Relaxed structures from a DFT study of these cases:
- tricarbonyl(2,3-dimethylbutadiene)ruthenium adsorbed on amorphous Al2O3 with 7.2 F per nm²
- the reaction Ru(dmbd)(CO)3 → Ru(dmbd)(CO)2* + CO (Ru(dmbd)(CO)3 = tricarbonyl(2,3-dimethylbutadiene)ruthenium) on amorphous Al2O3 with 7.2 F per nm²

They can include metastable forms and reference structures, such as a clean host or a free molecule. Learned potentials proposed many of the starting structures, and made any amorphous part.

A slab (Al36C9F8H16O56Ru), relaxed in r2SCAN+rVV10 with the first 52 atoms held:
126
Lattice="10.3634 0 0 -0.0736 10.699 0 0 0 32.5" pbc="T T F"
H 0.559 4.656 6
H 9.607 0.713 6.198
H 5.632 10.403 6.731
O 0.467 5.129 6.828
O 9.748 10.666 6.761
H 9.216 6.821 7.071
O 5.081 10.394 7.52
H 5.85 3.325 7.611
H 1.074 0.032 7.696
O 8.667 6.339 7.703
O 9.895 2.857 7.856
O 7.309 9.059 7.923
O 7.394 1.112 8.008
O 5.21 2.731 8.013
O 2.407 3.369 8.13
Al 9.449 4.684 8.081
Al 1.776 5.05 8.104
O 2.843 6.349 8.106
Al 8.641 10.293 8.097
O 1.708 0.529 8.281
Al 1.059 2.227 8.485
Al 5.694 1.061 8.626
O 7.882 4.029 8.639
O 9.609 8.793 8.656
Al 8.473 2.212 8.85
Al 5.698 9.097 8.78
Al 8.071 7.672 8.858
O 3.776 9.044 9.201
Al 3.864 3.176 9.336
O 0.419 4.942 9.326
O 9.387 0.712 9.424
Al 3.141 7.388 9.432
O 4.031 1.361 9.509
O 6.329 7.542 9.528
Al 2.936 10.63 9.5
O 5.972 10.427 9.972
Al 6.879 4.149 10.114
O 0.801 2.328 10.245
O 5.134 4.168 10.174
Al 10.305 8.272 10.16
O 1.593 7.613 10.329
O 9.011 7.104 10.36
O 7.605 2.534 10.503
O 2.728 4.054 10.619
Al 0.226 0.58 10.739
O 4.096 6.629 10.674
Al 0.954 4.024 10.782
O 1.936 10.629 10.955
O 7.274 5.504 11.122
Al 5.875 6.843 11.183
O 9.971 9.604 11.252
Al 4.009 4.947 11.604
Al 8.877 5.945 11.711
Al 5.892 10.089 11.682
O 10.068 4.606 11.89
Al 8.131 1.844 12.043
Al 1.987 7.236 12.043
O 9.807 1.267 12.228
O 6.342 8.376 12.215
O 7.008 0.567 12.466
O 2.485 5.624 12.531
O 5.216 5.717 12.64
O 0.306 7.432 12.656
Al 2.597 10.426 12.684
O 4.456 10.55 12.654
Al 10.077 9.136 12.904
O 2.768 8.526 12.984
O 8.049 3.242 13.11
O 2.29 1.428 13.316
O 5.21 2.499 13.3
O 8.612 5.905 13.531
O 0.898 10.181 13.591
Al 9.547 4.282 13.717
Al 0.443 1.201 13.751
Al 5.743 0.694 13.928
F 0.419 3.004 13.938
O 8.841 8.516 13.947
Al 3.606 2.324 14.039
Al 7.058 8.485 13.965
Al 6.633 3.171 14.189
Al 2.261 5.219 14.268
Al 5.151 5.967 14.37
Al 9.961 6.957 14.356
O 0.553 5.431 14.477
O 3.193 3.858 14.608
Al 2.761 8.134 14.725
O 6.597 10 14.674
O 3.476 6.515 14.849
O 6.491 7.06 14.825
F 4.257 1.016 15.041
O 6.165 4.647 14.992
O 9.515 1.176 15.052
O 6.812 1.684 15.074
F 1.062 7.87 15.157
O 8.722 4.09 15.401
Al 7.665 5.644 15.359
Al 7.912 0.396 15.648
F 3.411 9.294 15.677
F 9.012 6.733 15.863
Al 9.405 2.631 16.152
H 4.628 3.209 16.642
F 8.234 9.918 16.756
F 0.495 2.939 16.893
H 3.563 4.808 16.913
F 8.272 1.828 17.153
O 7.19 5.65 17.285
H 5.475 1.864 17.523
C 4.797 2.706 17.584
C 3.371 4.952 17.968
C 6.418 5.152 18.021
H 2.909 5.901 18.219
C 3.74 2.628 18.551
H 2.693 0.807 18.805
C 2.988 3.819 18.763
Ru 5.164 4.285 19.066
H 4.376 0.733 19.315
C 3.488 1.364 19.311
H 0.968 3.541 19.299
C 1.884 3.912 19.768
C 6.321 3.155 20.114
H 1.713 4.948 20.058
H 3.171 1.536 20.338
C 4.849 5.536 20.502
O 7.016 2.462 20.697
H 2.07 3.323 20.664
O 4.638 6.304 21.321
